Task: estimate the GLLB-SC result for Cd6S2Se3Te (Pm) (-1.6% strain applied along the [001] axis).
Answer: harmonic mean of the directional hole effective masses 0.312 m_e

Task: estimate the HSE06 result for Cr2Sc2Pb3As2O5 (I4/mmm).
Answer: largest atomic spin magnetic moment 3.514 μB